Simulation summary

We ran TASK on a C dangling bond (backed by three C, a C on a Si site of the top layer) with added S near the interface of SiO2 on the polar faces of 4H-SiC (model 4) (depth 1.1 Å in the 4H-SiC, SiO2 on Si-face (0001), interface 1) (remark: one site in one model; one charge is only metastable; a lower structure may be missing; a nearby site is lower; a lower state of another sort isn't counted; its depth differs with its charge; the same calculation in HSE06 missed its lab check) and found that its transition level above valence band of 4H-SiC (+1/0) is -0.22 eV.